First-principles data

Within HSE06, a Si atom (bonded to 3 O at 1.60 to 1.64 Å; 0.0 Å from the defect's centre; 4.3 Å into the amorphous SiO2 from the interface) at a Si dangling bond (backed by three O) (charge 0; spin moment 1 μB; 4.3 Å into the amorphous SiO2 from the interface) in a stack of SiO$_{2}$/Si(110) (remark: one small model of the interface) is found to have a q_Si (IAO, ground state) of 1.41 e.